First-principles data

amorphous Ta₂O₅ film surface with an areal OH density of 4.7/nm², reaction SiMe3(NMe2) → SiMe3* + NMe2* (SiMe3(NMe2) = (dimethylamino)trimethylsilane), A = 1.27 nm², P = 10 Pa
functional: transition-state theory on optB88-vdW//r²SCAN+rVV10
remark: r2SCAN+rVV10 missed its lab check on sticking probabilities; one patch of a glass that a learned potential made; the product can fall back, so it assumes a further step that takes 1 s; the slab has a lower form; with estimated vibrations
log10 of the net rate per site in s⁻¹, ignoring competing reactions (150 °C): 1.7
log10 of the net rate per site in s⁻¹, ignoring competing reactions (250 °C): -1.3
log10 of the net rate per site in s⁻¹, ignoring competing reactions (350 °C): -3.4
log10 of the net rate per site in s⁻¹, ignoring competing reactions (450 °C): -4.9

bare (0001) face of ruthenium, reaction Ru(chd)(CO)3 → C9H7O3Ru* + H* (by C-H scission; Ru(chd)(CO)3 = tricarbonyl(1,3-cyclohexadiene)ruthenium) at a full inhibitor layer of butylphosphonic acid (bound by BuPO3H2 → PC4H10O3* + ½ H2; 5.7 per nm²), A = 1.57 nm², P = 10 Pa
functional: transition-state theory on rev-vdW-DF2//r²SCAN+rVV10
remark: not checked against measurements; a surface atom is drawn up, over an unknown barrier; from a constrained structure, not a true saddle; the final products' energy is unknown; the reference layer relaxed to a lower form; with estimated vibrations
log10 of the net rate per site in s⁻¹, ignoring competing reactions (150 °C): -78.2
log10 of the net rate per site in s⁻¹, ignoring competing reactions (250 °C): -64.0
log10 of the net rate per site in s⁻¹, ignoring competing reactions (350 °C): -54.3

amorphous SiO₂ film surface with an areal OH density of 4.1/nm², reaction O-H* + HfCl4 → O-HfCl3* + HCl at a full inhibitor layer of methanesulfonic acid (bound by MeSO3H + OH* → CH3SO3* + H2O; 3.4 per nm²), A = 1.45 nm², P = 10 Pa
functional: transition-state theory on HSE06-D3(BJ)//r²SCAN+rVV10
remark: not checked against measurements; one patch of a glass that a learned potential made; the slab has a lower form; with estimated vibrations
log10 of the net rate per site in s⁻¹, ignoring competing reactions (150 °C): -7.9
log10 of the net rate per site in s⁻¹, ignoring competing reactions (250 °C): -5.4
log10 of the net rate per site in s⁻¹, ignoring competing reactions (350 °C): -4.6

β-Si₃N₄(0001) surface terminated with 6.0 OH nm⁻² and 6.0 NH nm⁻², reaction Mo(CO)6 → Mo(CO)5* + CO, A = 1.50 nm², P = 10 Pa
functional: transition-state theory on r²SCAN+rVV10
remark: this method missed its lab check on sticking probabilities; the slab has a lower form
log10 of the net rate per site in s⁻¹, ignoring competing reactions (150 °C): -11.0
log10 of the net rate per site in s⁻¹, ignoring competing reactions (250 °C): -8.9
log10 of the net rate per site in s⁻¹, ignoring competing reactions (350 °C): -7.5
log10 of the net rate per site in s⁻¹, ignoring competing reactions (450 °C): -6.4

bare (110) face of molybdenum, reaction Mo(NtBu)2(NMe2)2 → Mo(NtBu)(NMe2)2* + NtBu* (Mo(NtBu)2(NMe2)2 = bis(tert-butylimido)bis(dimethylamido)molybdenum), A = 1.54 nm², P = 10 Pa
functional: transition-state theory on rev-vdW-DF2//r²SCAN+rVV10
remark: this method missed its lab check on sticking probabilities
log10 of the net rate per site in s⁻¹, ignoring competing reactions (150 °C): 4.2
log10 of the net rate per site in s⁻¹, ignoring competing reactions (250 °C): 4.1
log10 of the net rate per site in s⁻¹, ignoring competing reactions (350 °C): 4.1
log10 of the net rate per site in s⁻¹, ignoring competing reactions (450 °C): 4.0

O-covered TiN(111) (1 ML O in the sites the next N layer would occupy), 1/3 of the O carrying H, reaction O-H* + CoCp2 → O-Co(C5H5)* + CpH (CoCp2 = bis(cyclopentadienyl)cobalt), A = 0.93 nm², P = 10 Pa
functional: transition-state theory on optB88-vdW//r²SCAN+rVV10
remark: r2SCAN+rVV10 missed its lab check on sticking probabilities; from a constrained structure, not a true saddle; with estimated vibrations
log10 of the net rate per site in s⁻¹, ignoring competing reactions (150 °C): -0.5
log10 of the net rate per site in s⁻¹, ignoring competing reactions (250 °C): -0.5
log10 of the net rate per site in s⁻¹, ignoring competing reactions (350 °C): -0.4
log10 of the net rate per site in s⁻¹, ignoring competing reactions (450 °C): -0.4

bare (110) face of tungsten, reaction Hf(OiPr)4 → Hf(OiPr)3* + OiPr* (Hf(OiPr)4 = tetraisopropoxohafnium), A = 1.48 nm², P = 10 Pa
functional: transition-state theory on rev-vdW-DF2//r²SCAN+rVV10
remark: this method missed its lab check on sticking probabilities; a lower path may exist; the product can fall back, so it assumes a further step that takes 1 s
log10 of the net rate per site in s⁻¹, ignoring competing reactions (150 °C): -2.0
log10 of the net rate per site in s⁻¹, ignoring competing reactions (250 °C): -1.6
log10 of the net rate per site in s⁻¹, ignoring competing reactions (350 °C): -1.3
log10 of the net rate per site in s⁻¹, ignoring competing reactions (450 °C): -1.0

amorphous HfO₂ film surface with an areal OH density of 6.7/nm², reaction O-H* + HfCp2Cl2 → O-Hf(C5H5)2Cl* + HCl (HfCp2Cl2 = dichlorobis(cyclopentadienyl)hafnium) at a full inhibitor layer of acetylacetone (enol) (bound by Hacac + OH* → C5H7O2* + H2O; 3.3 per nm²), A = 1.19 nm², P = 10 Pa
functional: transition-state theory on ωB97M-V//r²SCAN+rVV10
remark: not checked against measurements; from a constrained structure, not a true saddle; one patch of a glass that a learned potential made; the final products' energy is unknown; with estimated vibrations
log10 of the net rate per site in s⁻¹, ignoring competing reactions (150 °C): -33.2
log10 of the net rate per site in s⁻¹, ignoring competing reactions (250 °C): -26.9
log10 of the net rate per site in s⁻¹, ignoring competing reactions (350 °C): -22.7

bare (111) face of copper, reaction Hf(NMe2)4 → Hf(NMe2)3* + NMe2* (Hf(NMe2)4 = tetrakis(dimethylamido)hafnium) at a full inhibitor layer of butylphosphonic acid (bound by BuPO3H2 → PC4H10O3* + ½ H2; 5.4 per nm²), A = 1.48 nm², P = 10 Pa
functional: transition-state theory on optB88-vdW//r²SCAN+rVV10
remark: not checked against measurements; a surface atom is drawn up, over an unknown barrier; from a constrained structure, not a true saddle; its electronic state is in doubt; the final products' energy is unknown; with estimated vibrations
log10 of the net rate per site in s⁻¹, ignoring competing reactions (150 °C): -41.9
log10 of the net rate per site in s⁻¹, ignoring competing reactions (250 °C): -34.9
log10 of the net rate per site in s⁻¹, ignoring competing reactions (350 °C): -30.2

hydroxylated monoclinic ZrO2(-111), with 4.5 bridging OH per nm², reaction [C4H8O]H* + HfCl4 → [C4H8O]HfCl3* + HCl at a full inhibitor layer of butanal (bound by butanal + H* → C4H9O*; 3.0 per nm²), 1.33 nm² cell, gas at 10 Pa
functional: transition-state theory on rev-vdW-DF2//r²SCAN+rVV10
remark: not checked against measurements; an unconfirmed saddle; the separated products may be too high; with estimated vibrations
log10 of the net rate per site in s⁻¹, ignoring competing reactions (150 °C): 4.2
log10 of the net rate per site in s⁻¹, ignoring competing reactions (250 °C): 4.1
log10 of the net rate per site in s⁻¹, ignoring competing reactions (350 °C): 4.1

amorphous Al₂O₃ film surface with an areal OH density of 7.2/nm², reaction Si(nPr)Cl3 → SiC3H7Cl2* + Cl* (Si(nPr)Cl3 = trichloro(propyl)silane), A = 1.11 nm², P = 10 Pa
functional: transition-state theory on rev-vdW-DF2//r²SCAN+rVV10
remark: this method missed its lab check on sticking probabilities; includes a surface proton's move; one patch of a glass that a learned potential made; other bonds change too; the product can fall back, so it assumes a further step that takes 1 s; the slab has a lower form; with estimated vibrations
log10 of the net rate per site in s⁻¹, ignoring competing reactions (150 °C): 0.6
log10 of the net rate per site in s⁻¹, ignoring competing reactions (250 °C): -1.9
log10 of the net rate per site in s⁻¹, ignoring competing reactions (350 °C): -4.0
log10 of the net rate per site in s⁻¹, ignoring competing reactions (450 °C): -5.6

amorphous MoO₃ with an OH density of 4.1 nm⁻², as a model of native Mo oxide, reaction C6H6N* + H2O → aniline + OH* at a full inhibitor layer of aniline (bound by aniline + OH* → C6H6N* + H2O; 2.7 per nm²), A = 1.46 nm², P = 10 Pa
functional: transition-state theory on rev-vdW-DF2//r²SCAN+rVV10
remark: r2SCAN+rVV10 missed its lab check on layers' densities and losses; from a constrained structure, not a true saddle; one patch of a glass that a learned potential made; with estimated vibrations
log10 of the net rate per site in s⁻¹, ignoring competing reactions (150 °C): 0.4
log10 of the net rate per site in s⁻¹, ignoring competing reactions (250 °C): 0.9
log10 of the net rate per site in s⁻¹, ignoring competing reactions (350 °C): 1.3
log10 of the net rate per site in s⁻¹, ignoring competing reactions (450 °C): 1.6